Computed values

Calculations on NaSi (C2/c) (+2.4% biaxial strain in the (001) plane, other dimensions held) with SevenNet-l3i5+D3(BJ) (machine-learned potential) yield a total energy per atom referenced to zero strain of 4.301 meV/atom and a ⟨σ_∥⟩ (tension positive) of 1.241 GPa.
With PBEsol, we obtain for Ba3B6Ge2O16 (P-1) (+2% biaxial strain in the (001) plane, other dimensions held) a total energy per atom referenced to zero strain of 4.812 meV/atom and a ⟨σ_∥⟩ (tension positive) of 3.220 GPa.
With PBEsol, we obtain for a freestanding sheet of MoS₂ (+2% biaxial strain in its plane) a total energy per atom referenced to zero strain of 11.21 meV/atom and a mean in-plane stress (σ_xx + σ_yy)/2 (negative in compression) of 3.212 N/m.
With r2SCAN, we obtain for Al₄AsP₂Sb (Pmm2) (-1% uniaxial strain along [010]) a total energy per atom referenced to zero strain of 0.898 meV/atom and a uniaxial stress σ (positive in tension) of -1.222 GPa.